{"formula": "Rh", "sg": "Fm-3m", "case": "randomly placed V atoms on Rh sites, 2.9 per 100 lattice sites", "xc": "r²SCAN on PBEsol geometries", "rough share of the projected density of states at the Fermi level (on Rh) [%]": 98, "rough share of the projected density of states at the Fermi level (on V) [%]": 2}
{"formula": "cubic Ir", "sg": "Fm3̄m", "case": "randomly distributed F_Ir substitutional defects, concentration of 5.8 per 100 host sites", "xc": "r²SCAN on PBEsol geometries", "remark": "many defects may have changed form on relaxing", "rough share of the projected density of states at the Fermi level (on Ir) [%]": 99, "rough share of the projected density of states at the Fermi level (on F) [%]": 1}
{"formula": "Al", "sg": "Fm-3m", "case": "randomly placed In atoms on Al sites, 5.8 per 100 lattice sites", "xc": "r²SCAN on PBEsol geometries", "rough share of the projected density of states at the Fermi level (on Al) [%]": 83, "rough share of the projected density of states at the Fermi level (on In) [%]": 17}
{"formula": "orthorhombic NiSi", "sg": "Pnma", "case": "randomly distributed Sb_Si substitutional defects, concentration 6% on the silicon sublattice, 3.1 per 100 sites overall", "xc": "r²SCAN on PBEsol geometries", "rough share of the projected density of states at the Fermi level (on Ni) [%]": 80, "rough share of the projected density of states at the Fermi level (on Si) [%]": 18, "rough share of the projected density of states at the Fermi level (on Sb) [%]": 2}
{"formula": "amorphous Ru50W50", "case": "melt-quenched", "xc": "r²SCAN on PBEsol geometries", "remark": "a learned potential made the glass", "rough share of the projected density of states at the Fermi level (on Ru) [%]": 56, "rough share of the projected density of states at the Fermi level (on W) [%]": 44}
{"formula": "cubic ZrN", "sg": "Fm3̄m", "case": "randomly distributed F_N substitutional defects, concentration 6% on the nitrogen sublattice, 2.9 per 100 sites overall", "xc": "r²SCAN on PBEsol geometries", "rough share of the projected density of states at the Fermi level (on Zr) [%]": 84, "rough share of the projected density of states at the Fermi level (on N) [%]": 16, "rough share of the projected density of states at the Fermi level (on F) [%]": 1}
{"formula": "non-crystalline Ru₅₀Mo₅₀", "case": "rapidly cooled from the liquid state", "xc": "r²SCAN on PBEsol geometries", "remark": "a learned potential made the glass", "rough share of the projected density of states at the Fermi level (on Ru) [%]": 53, "rough share of the projected density of states at the Fermi level (on Mo) [%]": 47}
{"formula": "tetragonal Al₂Cu", "sg": "I4/mcm", "case": "boron atoms inserted at random interstitial positions, concentration of 2.9 per 100 host sites", "xc": "r²SCAN on PBEsol geometries", "remark": "the interstitials may not be on their most stable site", "rough share of the projected density of states at the Fermi level (on Cu) [%]": 54, "rough share of the projected density of states at the Fermi level (on Al) [%]": 44, "rough share of the projected density of states at the Fermi level (on B) [%]": 3}
{"formula": "cubic AlNi", "sg": "Pm3̄m", "case": "randomly distributed P_Al substitutional defects, concentration 24% on the aluminum sublattice, 11.8 per 100 sites overall", "xc": "r²SCAN on PBEsol geometries", "remark": "many defects may have changed form on relaxing; not fully relaxed", "rough share of the projected density of states at the Fermi level (on Ni) [%]": 86, "rough share of the projected density of states at the Fermi level (on Al) [%]": 7, "rough share of the projected density of states at the Fermi level (on P) [%]": 6}
{"formula": "cubic W", "sg": "Im3̄m", "case": "randomly distributed Zr_W substitutional defects, concentration of 6.0 per 100 host sites", "xc": "r²SCAN on PBEsol geometries", "rough share of the projected density of states at the Fermi level (on W) [%]": 96, "rough share of the projected density of states at the Fermi level (on Zr) [%]": 4}